crystal & space group & theory & remark & result \\
\hline
BiLa4SbS2 & No. 10 & r²SCAN+rVV10 & - & band centre from the Fermi level (filled shells, Bi 6p) -2.14 eV; electrons per atom (filled shells, Sb 5s) 1.5; band centre from the Fermi level (filled shells, Sb 5s) -9.07 eV; electrons per atom (filled shells, Sb 5p) 3.7; band centre from the Fermi level (filled shells, Sb 5p) -2.25 eV; electrons per atom (filled shells, S 3p) 4.6 \\
Ba2SeI & No. 166 & r²SCAN+rVV10 & - & formation energy -2.02 eV per atom \\
AlIn2NaF6 & No. 225 & r²SCAN + SOC & - & valence spin splitting 0.00 meV; valence spin splitting coefficient α 0.00 eV Å; conduction spin splitting 0.00 meV; conduction spin splitting coefficient α 0.00 eV Å \\
PtMnSr2O6 & No. 87 & r²SCAN+U & - & magnetisation 0.33 T; spin polarisation at Fermi level -18 % \\
Ni2Mn3CrP6O24 & No. 1 & r²SCAN+U & - & electron mass (at 2° from [11−1]) 0.71 m_e; electron mass (along [1−11]) 1.3 m_e \\
HfP2Se6 & No. 43 & r²SCAN+rVV10 & - & volume 29.0 Å³ per atom \\
GaNi4Si & No. 26 & r²SCAN & - & shear modulus 81.8 GPa; Young's modulus 216 GPa; Poisson ratio 0.32; density 8.36 g/cm³; hydrostatic bulk modulus 201 GPa; universal anisotropy index 0.28 \\
Ga2Y5Sb & No. 140 & r²SCAN & - & field gradient Vzz (Ga) -4.95 ×10²¹ V/m²; field gradient's asymmetry (Ga) 0.17; quadrupole coupling size (Ga) 20.5 MHz; highest NQR line (Ga) 10.3 MHz; field gradient Vzz (Sb) -5.60 ×10²¹ V/m²; field gradient's asymmetry (Sb) 0.00 \\
La3SbN & No. 127 & r²SCAN+rVV10 & - & nearest neighbours (La–N) 2.53 Å; nearest neighbours (La–Sb) 3.45 Å \\
As2OS2 & P-1 & r²SCAN+rVV10 & - & electrons per atom (filled shells, S 3p) 4.4; band centre from the valence band top (filled shells, S 3p) -2.44 eV \\
Co4InSn6 & I-42m & r²SCAN & - & reflectance (450 nm) 50 %; reflectance (550 nm) 50 %; reflectance (633 nm) 48 %; reflectance (650 nm) 48 % \\
C14H11N3O5 & No. 2 & r²SCAN + SOC & - & valence spin splitting 0.00 meV; valence spin splitting coefficient α 0.00 eV Å; conduction spin splitting 0.00 meV; conduction spin splitting coefficient α 0.00 eV Å \\
Zn17Ho2 & No. 166 & r²SCAN & - & colour CIELAB (L*) 82; colour CIELAB (a*) 2; colour CIELAB (b*) -6; colour CIELAB (C*) 6 \\
inverse perovskite SnCa3N & - & r²SCAN & - & mean Bader basin volume (Ca) 14.5 Å³; mean Bader basin volume (Sn) 52.8 Å³; mean Bader basin volume (N) 20.3 Å³ \\
Y5SrS6 & No. 12 & r²SCAN & - & colour CIELAB (L*) 86; colour CIELAB (a*) -5; colour CIELAB (b*) 56; colour CIELAB (C*) 57 \\
NiBiSr2O6 & No. 87 & r²SCAN+U & - & Curie temperature 38 K; mean field temperature 54 K; Curie Weiss temperature 54 K; magnon bandwidth 44 meV; spin wave stiffness 118 meV Å²; exchange stiffness 0.37 pJ/m \\
Th5PSe4 & No. 139 & r²SCAN+rVV10 & - & field gradient Vzz (P) -1.02 ×10²¹ V/m²; field gradient's asymmetry (P) 0.00 \\
ZnGa11 & P6/mmm & r²SCAN & - & permittivity at 633 nm (ε1) -59; permittivity at 633 nm (ε2) 16 \\
Cd2HgO3 & No. 166 & r²SCAN & - & distance to the next valence band 0.00 eV \\
Mg3Cu4Al7 & C2/m & r²SCAN & metallic, and in good metals electrons carry most of the heat & bulk over shear modulus 2.05; longitudinal sound speed 6.20 km/s; transverse sound speed 3.37 km/s; mean sound speed 3.76 km/s; Debye temperature 444 K; minimum lattice thermal conductivity 1.1 W/(m K) \\
Cs3Li2PuCl9 & P-3m1 & r²SCAN+rVV10 & - & effective density of valence states at 300 K 4.4e+20 per cm³; distance to the next valence band of its spin 0.00 eV; distance to the valence top of the other spin 0.00 eV \\
Tl2Y2ZrSe6 & C2/m & r²SCAN+rVV10 & - & field gradient Vzz (Tl) -6.91 ×10²¹ V/m²; field gradient's asymmetry (Tl) 0.03; field gradient Vzz (Y) 0.58 ×10²¹ V/m²; field gradient's asymmetry (Y) 0.38; field gradient Vzz (Zr) -1.08 ×10²¹ V/m²; field gradient's asymmetry (Zr) 0.51 \\
Sn2PaNa3Te6 & No. 12 & r²SCAN+rVV10 & - & distance to the next valence band 0.34 eV \\
NpKF6 & No. 163 & r²SCAN+U & - & site moments (Np) 1.78 μB \\
Al2PdMg & No. 63 & r²SCAN & - & field gradient Vzz (Mg) 2.03 ×10²¹ V/m²; field gradient's asymmetry (Mg) 0.96; quadrupole coupling size (Mg) 9.76 MHz; highest NQR line (Mg) 2.60 MHz; field gradient Vzz (Pd) 4.37 ×10²¹ V/m²; field gradient's asymmetry (Pd) 0.09 \\
Ta2MoS6 & C2/m & HSE & - & calculated band gap with spin-orbit coupling 0.00 eV \\
SnIn3Se6 & No. 11 & r²SCAN+rVV10 & - & states at the Fermi level per eV per atom of its element (In 5s) 0.010; states at the Fermi level per eV per atom of its element (In 5p) 0.016; states at the Fermi level per eV per atom of its element (Sn 5s) 0.20; states at the Fermi level per eV per atom of its element (Sn 5p) 0.069; states at the Fermi level per eV per atom of its element (Se 4p) 0.13 \\
InAgI4 & No. 82 & r²SCAN+rVV10 & - & electron mass (in the ab plane) 0.43 m_e; electron mass (along c) 0.72 m_e \\
V2Li3Na3F12 & No. 167 & r²SCAN+U & - & bulk over shear modulus 1.98; longitudinal sound speed 5.18 km/s; transverse sound speed 2.85 km/s; mean sound speed 3.17 km/s; Debye temperature 416 K; minimum lattice thermal conductivity 1.2 W/(m K) \\
Rh6YbAs4 & No. 187 & r²SCAN & - & states at Fermi level with spin-orbit coupling 1.11 per eV per atom \\
Ca2B2O5 & No. 14 & r²SCAN shifted to the HSE06 gap & - & refractive index at 589 nm (at 13° from a) 1.62; refractive index at 589 nm (along b) 1.67; refractive index at 589 nm (at 16° from c) 1.68 \\
As2Se2S & No. 12 & r²SCAN+rVV10 & - & electrons per atom (filled shells, As 4s) 1.9; band centre from the valence band top (filled shells, As 4s) -10.36 eV; electrons per atom (filled shells, As 4p) 2.7; electrons per atom (filled shells, Se 4p) 4.3; band centre from the valence band top (filled shells, Se 4p) -2.89 eV; electrons per atom (filled shells, S 3p) 4.5 \\